Q: What does r²SCAN, intrinsic part, bands filled at 300 K give for IrTe$_2$Th$_3$ (P4/mmm) (remark: without its moments)?
A: The spin Hall conductivity (r2SCAN) is -192 ħ/e S/cm and the r2SCAN spin Hall conductivity with spin polarization parallel to the spin current is 206 ħ/e S/cm.

Q: What does r2SCAN give for spinel Co$_2$NiS$_4$?
A: The cell volume per atom is 14 Å³/atom.

Q: What does derived from AMSET without the carriers' screening of phonons (r²SCAN's bands fitted to HSE06's, with spin-orbit coupling), and from the phonons' Boltzmann equation (r²SCAN) give for Cd$_2$O$_4$Sn (Pbam)?
A: The n-type zT_max at 900 K with κ$_{lat}$ extrapolated from 300 K is 0.0956.

Task: estimate the r²SCAN+rVV10 result for Bi$_{10}$Se$_3$(0001) surface (R$\bar{3}$m).
Answer: work function Φ 4.2 eV

Q: What does r²SCAN+rVV10 give for Ba8Pt3P (R-3m)?
A: The cell volume per atom is 46 Å³/atom.

Q: What does r2SCAN give for AgBa$_6$O$_2$(201) surface (C2/m) (remark: perhaps lowered by a distortion)?
A: The surface formation energy is 0.3 J m-2.

Task: estimate the r²SCAN+rVV10 result for Al$_6$CoGe$_2$ (P$\bar{6}$2m).
Answer: cell volume per atom 16 Å³/atom

Task: estimate the HSE06 result for alpha-berlinite (AlO$_4$P).
Answer: calculated band gap E$_g$ 7.6 eV
In experiments on AlO4P (phase not stated), the optical gap is 8.1 eV.

Q: What does Boltzmann equation in PET-MAD, on a structure that the potential relaxed and DFT didn't give for HgCdS2 (P3m1) (temperature: 300, grain: 20)?
A: The off-diagonal fraction κ$_{OD}$/κ$_L$ at room temperature (phonon Boltzmann transport, MLFF) is 6.00 %, the proportion of heat-carrying phonon scattering due to 4-phonon interactions at room temperature (Peierls-Boltzmann equation, machine-learning force field) is 37.0 %, the cutoff MFP giving half of the total lattice thermal conductivity at room temperature by the BTE with a machine-learned force field is 9.6 nm, the lattice thermal conductivity κ$_a$ at room temperature (Boltzmann transport, ML potential) is 1.69 W/(m K), the lattice contribution to the thermal conductivity along b at room temperature (Boltzmann transport, ML interatomic potential) is 1.69 W/(m K) and the phonon thermal conductivity along the c axis at room temperature from the BTE with an ML potential is 1.18 W/(m K).

Task: estimate the r2SCAN result for CFLa (C2/m).
Answer: net magnetization 0.0 μB/atom

Task: estimate the r2SCAN result for BNi$_3$ (Pnma).
Answer: Drude plasma frequency calculated with r2SCAN 3.58 eV, r2SCAN resistivity of a square wire of width 8 nm at room temperature 22.4 μΩ-cm, phonon-limited resistivity at 77 K from the Ziman formula (r2SCAN) 2.06 μΩ-cm, Drude relaxation time at room temperature (r2SCAN) 22.4 fs, phonon-limited temperature coefficient of resistivity α (r2SCAN, 300 K) 0.394 % per K and r2SCAN electrical resistivity anisotropy ratio (max/min) 2.05

Task: estimate the G₀W₀@r²SCAN result for orthorhombic SiSr$_2$.
Answer: hole Fermi-surface complexity factor from one-shot GW 3.4, G₀W₀ quasiparticle hole mass in the direction of smallest mass 0.30 m_0, one-shot GW effective mass of holes in the heaviest direction 3.50 m_0, assured hole Fermi-surface complexity factor N$_v$*K* at the G₀W₀ level 3.4 and assured DOS mass m$_d$* for holes from G₀W₀ 1.59 m_0